First-principles data

| formula | space group | case | method | remark | result |
|---|---|---|---|---|---|
| perovskite-type SrSnO3 | - | Pnma phase, (110) film biaxially strained by -2% | DD-PBE0 on r2SCAN+rVV10 geometries | not checked against measurements | calculated E_gap 4.5 eV |
| H:InP(001)-2×2 | - | neutral S atom on P's site, each dimer carrying one hydrogen atom, supercell area 1.39 nm² | r2SCAN+rVV10 | this method missed its lab check; includes a rearrangement of the surface | segregation energy from the ninth atomic layer to the top atomic layer (a covered site) (negative if favourable) -0.16 eV; segregation energy from the ninth atomic layer to the top atomic layer (a threefold site next to one anion) (negative if favourable) -0.41 eV |
| amorphous form of InGaZnO4 | - | Ga atom (bonded to 4 O; 3.91 Å from the defect) (the lower in coupling of 2 such) at an O vacancy (charge 0; the missing O was bonded to 2 Ga and 1 Zn; nearest metals Ga at 1.6 Å, Ga at 1.6 Å, Zn at 2.0 Å, Zn at 3.8 Å and In at 3.8 Å) | HSE06 on r2SCAN geometries | such values missed their lab check; a learned potential made the glass | ⁷¹Ga quadrupole coupling C_Q (eQV_zz/h) -8.7 MHz |
| ferroelectric Pca2_1 Hf0.5Zr0.5O2(001) film sandwiched between W(110) electrodes under short-circuit conditions | - | 8 cation planes thick, ordered alloy, bcc W strained to fit the film, abrupt single-domain model, polarization counted from cubic fluorite, with 1/2 O removed and 1/2 F added for each outermost cation at its top interface | TASK on r2SCAN+rVV10 geometries | not checked against measurements; such voltages were far off in lab checks, mostly with the wrong sign | built-in voltage Vbi (top minus bottom electron barrier, D = 0) -0.18 V |
| SiHMe(OEt)2 adsorbed on hydroxylated α-Al2O3(0001), with 15.3 bridging OH per nm² | - | 0.73 intact molecules per nm² | rev-vdW-DF2//r2SCAN+rVV10 | not checked against measurements | binding energy to the surface (negative if bound) -0.95 eV |
| Ti | P63/mmc | substitutional Mn on the Ti site at a prismatic ⟨a⟩ edge dislocation, b = 1/3⟨11-20⟩, ξ ∥ [0001], gliding on (1-100), periodic images of the defect 9.2 Å apart along the line | PBEsol | the same calculation in r2SCAN missed its lab check in other metals | segregation energy to the dislocation, sign chosen so that positive means attraction 1.02 eV |
| amorphous SiBCN with 8% H (modelled as Si28B24N54C8H10) | - | reaction Si-C + H2O → Si-OH + H-C of one molecule with one Si-C bond, at one 1.9 Å bond picked as typical, with the attacked Si bonded to 2 N and 2 C, and the leaving C to 2 B and 2 Si at angles of 95°, 115° and 130° to the bond | r2SCAN+rVV10 | barely checked against measurements; the glass is a bond-switching model; other bonds change too; this glass's gap and easiest reactions may be those of defects; probably about 0.2 eV too low, to judge by coupled cluster on molecules; the attacked bond doesn't fully break | E(TS) − E(free molecule) − E(empty glass) 2.23 eV; energy barrier relative to the most stable pre-reaction complex at the bond 2.52 eV |
| gas-phase dissociation HfCl3(OMe) → HfCl3 + OCH3 | - | - | r2SCAN-D4//ωB97X-D3(BJ) | not checked against measurements | ΔE_diss(0 K) 5.18 eV |
| β-Si3N4(0001) functionalized with 6.0 NH2 and 6.0 NH per square nanometer | - | reaction N-H* + SiMe3(NHSiMe3) → N-SiMe2(NHSiMe3)* + CH4 (first ligand exchange), lateral cell size 1.50 nm² | r2SCAN+rVV10 | not checked against measurements | reactant Ead (negative for exothermic adsorption) -0.63 eV; reaction energy after byproduct desorption, relative to the separated reactants -1.29 eV; net energy change for adsorption plus surface reaction, starting from separated reactants and excluding product desorption -1.49 eV; desorption energy of the gas-phase product 0.19 eV |
| adlayer of CoCp on Co/Si-terminated CoSi2(110) | - | lateral cell area: 1.21 nm² | RPBE//rev-vdW-DF2 | not checked against measurements; the program warned about an electronic state | adsorbate formation energy averaged over the layer, 4.9 nm⁻², with chemical potentials set by Co(s), CH4(g) and H2(g) 7.41 eV |
| bare Cu(111) | - | diethyl sulfide adsorbed, 0.88 nm² cell | RPBE//r2SCAN+rVV10 | not checked against measurements | molecular E_ads, negative for exothermic adsorption 0.17 eV |
| surface step MoO2I2* + B* → MoO2I* + BI* on the (110) face of molybdenum | - | - | harmonic transition-state theory on r2SCAN+rVV10//rev-vdW-DF2 | the same calculation in rev-vdW-DF2 missed its lab check on barriers | log10 of the forward rate coefficient in s⁻¹ per surface site at 200 °C, for unit coverages of the reactants 0.7; log10 of the forward rate coefficient in s⁻¹ per surface site at 300 °C, for unit coverages of the reactants 2.8; log10 of the forward rate coefficient in s⁻¹ per surface site at 400 °C, for unit coverages of the reactants 4.3 |
| Al2Cu | I4/mcm | free-standing (100) slab, 0.8 nm thick,, 8 atomic layers, symmetric Al termination, as-cut d12 = 1.09 Å to the subsurface Al layer, T = 300 K, I ∥ [010] | RPBE on rescaled r2SCAN geometries | not checked against measurements | ballistic electrical conductance per unit transverse length 7.71 G₀/nm; ballistic conductance per unit cross-sectional area 0.733 ×10¹⁵ S/m²; ballistic conductance per area normalized to the bulk value 0.777; conductivity normalised by its bulk value at the same constant τ 0.833 |
| monoclinic HfO2 | - | nitrogen–nitrogen complex (N_O–N_O), charge -1, spin 1/2, on the O site with 4 Hf at a mean 2.20 Å and the O site with 4 Hf at a mean 2.20 Å, about Ci symmetry, nucleus: N with 4 Hf at 2.11 to 2.25 Å, part of the defect and with the most spin, mean of 2 alike | DD-PBE0 on HSE06 geometries | this charge is never the stable one | a_iso(¹⁴N) 18.1 MHz; ¹⁴N anisotropic hyperfine constant b (A∥ = a + 2b) 20.4 MHz; ¹⁴N nuclear quadrupole coupling constant 3.67 MHz; site spin magnetisation (Voronoi-cell integration) 0.424 electrons |
| diamond cubic Si | Fd-3m | Sn on Si's site, neutral, 1e20 defects/cm³ | HSE06 (partly with r2SCAN force constants) + T-matrix and Boltzmann transport | the same calculation in r2SCAN missed its lab check | lattice thermal conductivity κL at 200 K 111 W/m·K; lattice thermal conductivity κL at 400 K 62.8 W/m·K; lattice thermal conductivity κL at 600 K 44.8 W/m·K |
| gaseous Se(OMe)2 | - | name: dimethoxoselenium | binary-encounter-Bethe (BEB) theory on Hartree-Fock orbitals with an ωB97M-V threshold | not checked against measurements | total electron ionization (EI) cross-section maximum 12.1 Å²; electron energy at the ionization cross section maximum 80 eV |
| the reaction CH3NC(CH3)O* → CH3C(O)NCH2* + H* on Rh(111) | - | - | rev-vdW-DF2 | not checked against measurements | energy of reaction with all species adsorbed separately -0.18 eV |
| bare Pt(111) | - | one impact of a neutral 4 eV Xe atom, incident at 45° from the normal, on a line that passes 1.84 Å from Pt at the top and 1.91 Å from Pt at the top, slab at 0 K, depths below the host's highest atom, negative above it | r2SCAN molecular dynamics | one trajectory, not a mean | substrate kinetic energy Ek at 502.7 fs 0.48 eV |
| Ge | - | carbon interstitial defect (C_i), defect charge +1, spin moment 1 μB, phonon-electron scattering not included | HSE06 (partly with r2SCAN force constants) + T-matrix and Boltzmann transport | the same calculation in r2SCAN missed its lab check on dopants that give free carriers; leaves out scattering by the defect's spin or reorientation; rough, as its electronic state depends on the k-points | phonon thermal conductivity at 300 K and a defect density of 1 × 10¹⁷ cm⁻³ 66.4 W/m·K; lattice thermal conductivity κL (300 K, 1e18 defects/cm³) 65.4 W/m·K; κL at 300 K with 1 × 10¹⁹ defects/cm³ 58.6 W/m·K; lattice contribution to the thermal conductivity at 300 K with 1 × 10²⁰ defects per cm³ 37.7 W/m·K; lattice thermal conductivity at 300 K for a defect concentration of 1 × 10²¹ cm⁻³ 15.0 W/m·K |
| CH3NCCH2* → CH3NCCH* + H* on Ru(10-11) | - | - | rev-vdW-DF2 | not checked against measurements | energy of reaction with all species adsorbed separately -0.29 eV |
| hydrogen-passivated silicon (001) surface with 2×1 periodicity | - | reaction Si2H6(g) + H* → Si2H5* + H2(g) (exchange with a surface group; the molecule's Si atom gives one of its own H atoms to the leaving group, and takes the surface's) at a surface Ge atom next to Ge, lateral cell area of 2.36 nm² | HSE06-D3(BJ)//r2SCAN+rVV10 | not checked against measurements | pre-reaction adsorption energy, negative when bound -0.53 eV; net reaction energy including product desorption, from separated reactants to separated products -0.62 eV; E_rxn with the gaseous product still adsorbed, relative to the separated reactants -0.69 eV; desorption energy of the gaseous product 0.07 eV |
| amorphous In-Ga-Zn oxide (In:Ga:Zn = 3:1:2) | - | O atom (bonded to 3 In and 1 Zn; 3.72 Å from the defect) at interstitial H (charge -1; as a hydroxyl; nearest metals Ga at 2.4 Å, In at 2.6 Å, In at 2.7 Å, Zn at 3.3 Å and In at 3.6 Å) | r2SCAN | such values missed their lab check; a learned potential made the glass; it may ionize in a larger cell; metals trap two of the electrons, and in HSE06 such forms are almost never as stable as charge +1 | nuclear quadrupole coupling constant C_Q of ¹⁷O 4.14 MHz; EFG tensor asymmetry 0.24 |
| gas-phase dissociative ionization e⁻ + SiCl3(NHtBu) → SiCl3⁺ + NHtBu + 2 e⁻ | - | - | r2SCAN-D4//ωB97X-D3(BJ) | not checked against measurements | minimum energy thermochemically required for the reaction at 0 K 12.10 eV |
| H atom loss from gaseous CH3CHF to form C2H3F | - | parent molecule: 1-fluoroethyl radical | CCSD(T)//ωB97X-D3(BJ) | not checked against measurements | ΔE_diss(0 K) 1.50 eV |
| the gas-phase dissociation Ti(SiH3)(OMe)3⁺ (rearranged) → Ti(OMe)3⁺ + SiH3 | - | - | ωB97M-V//ωB97X-D3(BJ) | not checked against measurements | 0 K dissociation energy 2.60 eV |
| unsupported 2-cation-layer (001) slab cleaved from ferroelectric o-ZrO2 (Pca21) | - | polar c axis, 2 H2O adsorbed on each surface per 27 Å² cell, surfaces labeled by the as-cut polarization | PBEsol on r2SCAN+rVV10 geometries | not checked against measurements; the film left that phase as it relaxed, and what it became depends on the search; sensitive to the arrangement of H | E_vac(P+ face) − E_vac(P− face) 0.00 eV |
| gas-phase reaction AlMe2(NHiPr) → AlMe2 + NHiPr | - | - | a collision-limit estimate on ωB97M(2)//PBE0-D3(BJ) | not checked against measurements | log10 of the upper-bound first-order rate constant (s⁻¹) in the high-pressure limit at 200 °C -28.5; log10 of the upper-bound first-order rate constant (s⁻¹) in the high-pressure limit at 300 °C -20.0; log10 of the upper-bound first-order rate constant (s⁻¹) in the high-pressure limit at 400 °C -14.1 |
| formation of [VOF2(HF)(H2O)2]⁺ from [VOF2(H2O)3]⁺ and HF in aqueous solution with release of H2O | - | - | DLPNO-CCSD(T)/CBS//B3LYP-D4 plus ωB97M-V/SMD solvation with no outer waters | not checked against measurements, and ωB97M-V/SMD's mean absolute error on binding constants is 8.1 log units | decimal logarithm of the equilibrium constant K at 25 °C -5.5 |
| surface step CH2CC* + O* → CHCC* + OH* on the (110) face of tungsten | - | - | harmonic transition-state theory on rev-vdW-DF2 | this method missed its lab check on barriers | log10 of the forward rate coefficient in s⁻¹ per surface site at 200 °C, for unit coverages of the reactants -4.1; log10 of the forward rate coefficient in s⁻¹ per surface site at 300 °C, for unit coverages of the reactants -1.2; log10 of the forward rate coefficient in s⁻¹ per surface site at 400 °C, for unit coverages of the reactants 0.9; common logarithm of the rate constant of the back reaction in s⁻¹ per site, at 300 °C and unit coverages 7.3 |
| gas-phase reaction PtCl2(cod) → PtCl(cod) + Cl | - | cod: 1,5-cyclooctadiene | a collision-limit estimate on r2SCAN-D4//PBE0-D3(BJ) | not checked against measurements | log10 of the upper-bound first-order rate constant (s⁻¹) in the high-pressure limit at 200 °C -22.0; log10 of the upper-bound first-order rate constant (s⁻¹) in the high-pressure limit at 300 °C -15.0; log10 of the upper-bound first-order rate constant (s⁻¹) in the high-pressure limit at 400 °C -10.2 |
| Σ11 (77-1)/(-5-57)[1-10] asymmetric tilt grain boundary in fcc Ir | - | - | r2SCAN | this method missed its lab check | grain boundary energy (γgb) 1.55 J/m^2; area-normalized excess volume 0.28 Å |
| GaSb | - | silicon replacing antimony (Si_Sb), 1E20 defects/cc, defect charge -1, free-carrier scattering off | r2SCAN + T-matrix and Boltzmann transport | this method missed its lab check on dopants that give free carriers; the defect's scattering is probably a little low | phonon thermal conductivity at 300 K with defect-induced force-constant changes but no mass difference 33.3 W/m·K |